Computed values

We ran HSE06 on r²SCAN geometries on an O atom (neighbours Ga at 1.83 Å (which has 4 O), Ga at 1.86 Å (4 O), Zn at 2.09 Å (3 O); 3.44 Å from the defect) at an O vacancy holding one H (charge 0; as H on metal; the missing O was bonded to 1 Ga and 3 Zn; nearest metals Zn at 1.8 Å, Ga at 1.9 Å, Zn at 1.9 Å, Zn at 2.0 Å and Zn at 3.7 Å) in Ga-Zn-O in the amorphous phase (Ga:Zn at. ratio 1:1) (remark: not checked against measurements; a learned potential made the glass; it may ionize in a larger cell; this form is never the stable one in HSE06) and found that its one-third of the trace of the ¹⁷O hyperfine tensor is -93.0 MHz, its principal ¹⁷O HFCC (smallest in magnitude) is -86.0 MHz, its oxygen-17 principal hyperfine parameter A of intermediate magnitude is -86.0 MHz and its largest-magnitude principal value of the ¹⁷O hyperfine tensor is -107 MHz.
We ran HSE06 on r²SCAN geometries on an O atom (neighbours Ga at 1.86 Å (which has 3 O), In at 2.08 Å (4 O), In at 2.15 Å (5 O); 2.6 Å from the defect) at an O vacancy holding one H (charge 0; as H on metal; the missing O was bonded to 1 In and 2 Ga; nearest metals Ga at 1.7 Å, In at 2.2 Å, Ga at 2.8 Å, Ga at 2.8 Å and Ga at 3.3 Å) in amorphous In-Ga-Zn-O (In:Ga:Zn = 1:3:2) (remark: not checked against measurements; a learned potential made the glass; this form is never the stable one in HSE06) and found that its one-third of the trace of the ¹⁷O hyperfine tensor is -50.3 MHz, its principal ¹⁷O HFCC (smallest in magnitude) is -37.2 MHz, its oxygen-17 principal hyperfine parameter A of intermediate magnitude is -37.7 MHz and its largest-magnitude principal value of the ¹⁷O hyperfine tensor is -76.1 MHz.
We ran LAK on r²SCAN geometries on an O atom (neighbours Ga at 1.85 Å (which has 4 O), Ga at 1.87 Å (4 O), In at 2.37 Å (5 O); 2.79 Å from the defect) at an O vacancy (charge +1; the missing O was bonded to 1 In and 2 Ga; nearest metals Ga at 1.6 Å, In at 1.8 Å, Ga at 2.6 Å, Ga at 3.3 Å and In at 3.4 Å) in In-Ga-O in the amorphous phase (In:Ga at. ratio 1:2) (remark: not checked against measurements; a learned potential made the glass; this form is never the stable one in HSE06) and found that its one-third of the trace of the ¹⁷O hyperfine tensor is -72.6 MHz, its principal ¹⁷O HFCC (smallest in magnitude) is -63.2 MHz, its oxygen-17 principal hyperfine parameter A of intermediate magnitude is -63.5 MHz and its largest-magnitude principal value of the ¹⁷O hyperfine tensor is -91.2 MHz.
When an O atom (neighbours Zn at 1.96 Å (which has 4 O), Zn at 1.98 Å (4 O), Zn at 2.01 Å (5 O), In at 2.12 Å (4 O); 3.17 Å from the defect) at an O vacancy with one H 2.0 Å away (charge 0; as H on metal; the missing O was bonded to 2 In and 2 Zn; the metals nearest to the vacant site are Zn at 1.9 Å, In at 2.0 Å, In at 2.2 Å, Zn at 3.0 Å and Zn at 3.3 Å) in In-Zn-O in the amorphous phase (In:Zn at. ratio 1:2) is calculated with HSE06 on r²SCAN geometries (remark: not checked against measurements; a learned potential made the glass; it may ionize in a larger cell; this form is never the stable one in HSE06), the one-third of the trace of the ¹⁷O hyperfine tensor is -45.1 MHz, the principal ¹⁷O HFCC (smallest in magnitude) is -35.4 MHz, the oxygen-17 principal hyperfine parameter A of intermediate magnitude is -35.4 MHz and the largest-magnitude principal value of the ¹⁷O hyperfine tensor is -64.6 MHz.
We ran r2SCAN on an O atom (neighbours In at 2.09 Å (which has 5 O), In at 2.09 Å (4 O), In at 2.20 Å (6 O), Zn at 2.21 Å (5 O); 2.74 Å from the defect) at an O vacancy with one H 2.3 Å away (charge 0; as H on metal; the missing O was bonded to 3 In and 1 Zn; the metals nearest to the vacant site are In at 1.9 Å, In at 2.0 Å, In at 2.7 Å, Zn at 2.7 Å and In at 3.4 Å) in amorphous In-Ga-Zn-O (In:Ga:Zn = 5:1:3) (remark: not checked against measurements; a learned potential made the glass; the structure isn't a minimum in HSE06; this form is never the stable one in HSE06) and found that its one-third of the trace of the ¹⁷O hyperfine tensor is -35.8 MHz, its principal ¹⁷O HFCC (smallest in magnitude) is -26.4 MHz, its oxygen-17 principal hyperfine parameter A of intermediate magnitude is -26.6 MHz and its largest-magnitude principal value of the ¹⁷O hyperfine tensor is -54.4 MHz.
We ran HSE06 on r²SCAN geometries on an O atom (neighbours Zn at 2.03 Å (which has 4 O), In at 2.14 Å (3 O), In at 2.17 Å (5 O), In at 2.21 Å (6 O); 3.26 Å from the defect) at an O vacancy with one H 2.7 Å away (charge 0; as H on metal; the missing O was bonded to 2 In and 2 Zn; the metals nearest to the vacant site are In at 2.0 Å, Zn at 2.0 Å, In at 2.2 Å, Zn at 2.7 Å and Ga at 3.6 Å) in amorphous In-Ga-Zn-O (In:Ga:Zn = 5:1:6) (remark: not checked against measurements; a learned potential made the glass; this form is never the stable one in HSE06) and found that its one-third of the trace of the ¹⁷O hyperfine tensor is -45.5 MHz, its principal ¹⁷O HFCC (smallest in magnitude) is -36.5 MHz, its oxygen-17 principal hyperfine parameter A of intermediate magnitude is -36.7 MHz and its largest-magnitude principal value of the ¹⁷O hyperfine tensor is -63.1 MHz.
We ran r2SCAN on an O atom (neighbours Ga at 1.86 Å (which has 4 O), Ga at 1.92 Å (3 O), Ga at 1.93 Å (4 O); 2.87 Å from the defect) at an O vacancy holding one H (charge 0; as H on metal; the missing O was bonded to 1 In and 2 Ga; nearest metals Ga at 1.8 Å, Ga at 2.3 Å, Ga at 3.1 Å, In at 3.4 Å and Ga at 3.5 Å) in amorphous In-Ga-Zn-O (In:Ga:Zn = 1:2:1) (remark: not checked against measurements; a learned potential made the glass; this form is never the stable one in HSE06) and found that its one-third of the trace of the ¹⁷O hyperfine tensor is -69.9 MHz, its principal ¹⁷O HFCC (smallest in magnitude) is -59.8 MHz, its oxygen-17 principal hyperfine parameter A of intermediate magnitude is -60.0 MHz and its largest-magnitude principal value of the ¹⁷O hyperfine tensor is -89.8 MHz.
When an O atom (neighbours Ga at 1.89 Å (which has 3 O), Zn at 1.99 Å (4 O), Zn at 2.04 Å (4 O), In at 2.25 Å (5 O); 2.82 Å from the defect) at an O vacancy holding one H (charge 0; as H on metal; the missing O was bonded to 1 In, 1 Ga and 2 Zn; nearest metals Ga at 2.0 Å, Zn at 2.2 Å, In at 2.3 Å, Zn at 2.4 Å and In at 3.5 Å) in amorphous InGaZnO<sub>4</sub> is calculated with LAK on r²SCAN geometries (remark: not checked against measurements; a learned potential made the glass; it may ionize in a larger cell; this form is never the stable one in HSE06), the one-third of the trace of the ¹⁷O hyperfine tensor is -137 MHz, the principal ¹⁷O HFCC (smallest in magnitude) is -126 MHz, the oxygen-17 principal hyperfine parameter A of intermediate magnitude is -126 MHz and the largest-magnitude principal value of the ¹⁷O hyperfine tensor is -158 MHz.
When an O atom (neighbours In at 2.07 Å (which has 3 O), Zn at 2.20 Å (4 O), In at 2.21 Å (6 O), In at 2.21 Å (6 O); 3.89 Å from the defect) at an O vacancy holding one H (charge 0; as H on metal; the missing O was bonded to 3 In; nearest metals In at 2.1 Å, In at 2.2 Å, In at 2.8 Å, In at 2.9 Å and In at 3.5 Å) in In-Zn-O in the amorphous phase (In:Zn at. ratio 2:1) is calculated with LAK on r²SCAN geometries (remark: not checked against measurements; a learned potential made the glass; the structure isn't a minimum in HSE06; this form is never the stable one in HSE06), the one-third of the trace of the ¹⁷O hyperfine tensor is -47.8 MHz, the principal ¹⁷O HFCC (smallest in magnitude) is -33.0 MHz, the oxygen-17 principal hyperfine parameter A of intermediate magnitude is -33.5 MHz and the largest-magnitude principal value of the ¹⁷O hyperfine tensor is -76.7 MHz.
When an O atom (neighbours Ga at 1.86 Å (which has 3 O), In at 2.13 Å (6 O), In at 2.17 Å (6 O); 2.97 Å from the defect) at an O vacancy holding one H (charge 0; as H on metal; the missing O was bonded to 2 In and 1 Ga; nearest metals Ga at 2.0 Å, In at 2.0 Å, In at 2.1 Å, In at 3.7 Å and Ga at 3.7 Å) in amorphous In-Ga oxide (In:Ga = 1:1) is calculated with r2SCAN (remark: not checked against measurements; a learned potential made the glass; it may ionize in a larger cell; this form is never the stable one in HSE06), the one-third of the trace of the ¹⁷O hyperfine tensor is -70.3 MHz, the principal ¹⁷O HFCC (smallest in magnitude) is -63.3 MHz, the oxygen-17 principal hyperfine parameter A of intermediate magnitude is -63.6 MHz and the largest-magnitude principal value of the ¹⁷O hyperfine tensor is -83.9 MHz.
We ran r2SCAN on an O atom (neighbours Zn at 1.89 Å (which has 3 O), Zn at 1.95 Å (4 O), Zn at 1.99 Å (4 O), Zn at 2.19 Å (4 O); 2.89 Å from the defect) at an O vacancy with one H 2.2 Å away (charge 0; as H on metal; the missing O was bonded to 4 Zn; the metals nearest to the vacant site are Zn at 1.5 Å, Zn at 2.3 Å, Zn at 2.9 Å, Zn at 3.1 Å and Zn at 3.2 Å) in amorphous In-Ga-Zn-O (In:Ga:Zn = 1:1:4) (remark: not checked against measurements; a learned potential made the glass; it may ionize in a larger cell; this form is never the stable one in HSE06) and found that its one-third of the trace of the ¹⁷O hyperfine tensor is -46.3 MHz, its principal ¹⁷O HFCC (smallest in magnitude) is -38.0 MHz, its oxygen-17 principal hyperfine parameter A of intermediate magnitude is -38.7 MHz and its largest-magnitude principal value of the ¹⁷O hyperfine tensor is -62.1 MHz.
We ran LAK on r²SCAN geometries on an O atom (neighbours Ga at 1.87 Å (which has 4 O), In at 2.13 Å (5 O), In at 2.20 Å (4 O); 3.24 Å from the defect) at an O vacancy holding one H (charge 0; as H on metal; the missing O was bonded to 2 In and 1 Zn; nearest metals In at 1.9 Å, Zn at 2.0 Å, In at 2.5 Å, Ga at 3.3 Å and In at 3.5 Å) in amorphous In-Ga-Zn-O (In:Ga:Zn = 3:1:1) (remark: not checked against measurements; a learned potential made the glass; it may ionize in a larger cell; this form is never the stable one in HSE06) and found that its one-third of the trace of the ¹⁷O hyperfine tensor is -40.5 MHz, its principal ¹⁷O HFCC (smallest in magnitude) is -32.0 MHz, its oxygen-17 principal hyperfine parameter A of intermediate magnitude is -32.1 MHz and its largest-magnitude principal value of the ¹⁷O hyperfine tensor is -57.5 MHz.